DFT (r2SCAN) gives V6AuGa in Pm-3 a volume scaling exponent of the magnetic moment of 3.60 and a hydrostatic bulk modulus of 147 GPa.
r2SCAN+rVV10 predicts that Cs₂Ce₂MgSe₆ in C2/m, #12 has an average Bader volume of Cs of 38.6 Å^3, an average Bader volume of Ce of 19.5 Å^3, an average Bader volume of Mg of 6.5 Å^3 and an average Bader volume of Se of 39.0 Å^3.